{"formula": "AgZn2GaSe4 (silver zinc gallium selenide)", "sg": "#82", "xc": "r²SCAN", "magnetic moment [μB/atom]": 0.00}
{"formula": "KCuIn2O4 (potassium copper indium oxide)", "sg": "#164", "xc": "r2SCAN+U", "magnetic moment [μB/atom]": 0.00}
{"formula": "PtIrTe2 (platinum iridium telluride)", "sg": "#160", "xc": "r2SCAN+D4", "ρ_calc [g/cm^3]": 11.66, "formation energy with respect to competing phases [meV per atom]": 189, "DOS at the Fermi level [per eV per atom]": 0.54}
{"formula": "Ba6ZrO8 (barium zirconium oxide)", "sg": "#225", "xc": "r2SCAN+rVV10", "shear modulus [GPa]": 43, "tensile modulus [GPa]": 109}
{"formula": "KCr3S3 (potassium chromium sulfide)", "sg": "#69", "xc": "r²SCAN", "magnetic moment [μB/atom]": 0.00}
{"formula": "K2MgSb (potassium magnesium antimonide)", "sg": "#63", "xc": "r²SCAN", "cell volume per atom [A^3/atom]": 37.8}
{"formula": "NaBa2Nb4O12 (sodium barium niobium oxide)", "sg": "#123", "xc": "r²SCAN", "bulk modulus B [GPa]": 198}
{"formula": "InSiAsS", "sg": "#160", "case": "carriers: electrons", "xc": "HSE06 without spin-orbit coupling, at 300 K", "DOS mass of electrons mde (HSE06 w/o SOC) [m₀]": 1.76}
{"formula": "Cd2HgSeS2", "sg": "#156", "xc": "r2SCAN+rVV10", "ρ_calc [g/cm^3]": 5.98, "formation energy with respect to competing phases [meV per atom]": 28, "cohesion energy [eV/atom]": 2.62}
{"formula": "KGaV2O7 (potassium gallium vanadium oxide)", "sg": "#4", "xc": "Boltzmann equation in r2SCAN+U", "κC/(κP + κC) at T = 300 K (r2SCAN+U phonon BTE) [%]": 33.10, "lattice thermal conductivity anisotropy κ_max/κ_min at 300 K (r2SCAN+U, BTE)": 3.09, "lowest directional κL at 300 K (r2SCAN+U, phonon BTE) [W/m-K]": 0.45, "mean fractional linewidth ⟨Γ/ω⟩ at T = 300 K from the r2SCAN+U phonon Boltzmann equation [%]": 4.86, "r2SCAN+U direction-averaged lattice thermal conductivity κL at 300 K [W/m-K]": 1.06}
{"formula": "wurtzite CdSe", "sg": "#186", "xc": "r²SCAN", "magnetic moment [μB/atom]": 0.00}
{"formula": "GaN (gallium nitride)", "sg": "#211", "xc": "GW (G0W0@r2SCAN)", "calculated electronic band gap [eV]": 2.98, "expt.": "GaN (P63mc): band gap 3.39 eV (300 K)"}
{"formula": "orthorhombic CuGeO3", "sg": "Pmma", "xc": "r2SCAN+U+rVV10", "calculated Kane energy at the minimum direct band gap [eV]": 0.00, "calculated offset of the absorption edge above Eg [eV]": 0.38}
{"formula": "Mo7Si (molybdenum silicide)", "sg": "#200", "case": "spin-orbit: if heavy", "xc": "linear response in r2SCAN", "λe-ph": 0.72}
{"formula": "Ti3MoC4 (titanium molybdenum carbide)", "sg": "#65", "case": "spin-orbit: if heavy", "xc": "linear response in r2SCAN", "λe-ph": 0.74}
{"formula": "TiPtSi (titanium platinum silicide)", "sg": "#216", "xc": "r²SCAN", "cell volume per atom [A^3/atom]": 16.8}
{"formula": "PbLa10S16 (lead lanthanum sulfide)", "sg": "#81", "xc": "r²SCAN", "calculated electronic band gap [eV]": 2.11}
{"formula": "V3CoBe3B2 (vanadium cobalt beryllium boride)", "sg": "#189", "case": "spin-orbit: if heavy", "xc": "r²SCAN", "ωln [meV]": 30.9, "clean-limit λL (r2SCAN, SOC-corrected where applicable) [nm]": 85, "ξ_clean (r²SCAN, incl. spin-orbit coupling correction, if any) [nm]": 27, "r2SCAN pairing gap variation over the Fermi surface, with spin-orbit correction if any [%]": 68, "product λ⟨ω²⟩ of EPC constant and mean square phonon frequency in r2SCAN, with any SOC correction [meV²]": 888}
{"formula": "(11-20) ZnCuYAsP surface", "sg": "#156", "xc": "r²SCAN", "specific surface energy [J/m^2]": 0.96}
{"formula": "NbMoO4 (niobium molybdenum oxide)", "sg": "#113", "case": "double counting: following, bands: r2scan, kelvin: 600, wavelength: 633", "xc": "r2SCAN+DMFT at 600 K with no U on the anions, paramagnetic, at long wavelengths", "long-wavelength index of refraction from dynamical mean-field theory": 2.95}
{"formula": "HfTiB4 (hafnium titanium boride)", "sg": "#191", "case": "(11-24) face", "xc": "r²SCAN", "E_vac − EF [eV]": 4.12}
{"formula": "Bi3Fe2GaO9 (bismuth iron gallium oxide)", "sg": "#9", "xc": "HSE06, on the structure from r2SCAN+U", "ε∞": 5.94}
{"formula": "WTa2HfCu2O11", "sg": "#15", "xc": "r2SCAN+U", "cell volume per atom [A^3/atom]": 12.5}
{"formula": "ZnHf4Se8 (zinc hafnium selenide)", "sg": "#216", "xc": "r²SCAN", "E_form [eV/atom]": -1.40}